A substitutional vanadium impurity at the Si site paired with a substitutional As impurity at the Si site in 4H-SiC (4H polytype, charge +1, spin 1/2, on the hexagonal site of Si and the quasi-cubic site of Si, about Cs symmetry, nucleus: C with 3 Si at 1.86 to 1.89 Å and 1 V at 1.94 Å, 1.94 Å from the atom with the most spin, mean of 2 alike) was studied in PBEsol on HSE06 geometries, where its carbon-13 contact hyperfine coupling equals -13.2 MHz, its dipolar part of the ¹³C hyperfine interaction, (A∥ − A_iso)/2 equals 0.69 MHz and its Voronoi spin population of the atom equals -0.010 electrons. Within DD-PBE0 on HSE06 geometries, Fe on C's site in C [Fd-3m] (charge -1, spin 1/2, about C3v symmetry, nucleus: C with 3 C at 1.49 to 1.52 Å and 1 Fe at 1.75 Å, 1.75 Å from the atom with the most spin, mean of 3 alike) is found to have a carbon-13 contact hyperfine coupling of -13.8 MHz, a dipolar part of the ¹³C hyperfine interaction, (A∥ − A_iso)/2 of 1.12 MHz and a Voronoi spin population of the atom of 0.004 electrons.